First-principles data

Within PBEsol, Ge₃Pt₅Ti (space group Amm2, no. 38) is found to have a formation energy of -0.49 eV per atom. Within HSE06, NaSrTiNbO6 (space group F-43m) is found to have a formation energy of -2.97 eV per atom.